A tin-for-phosphorus substitution (next to 1 Al and 3 Ga) in Ga<sub>2</sub>AlP<sub>2</sub>Sb [P3m1, trigonal] (1 in 8) was studied in PBEsol, where its calculated gap between filled and empty levels equals 0.000 eV.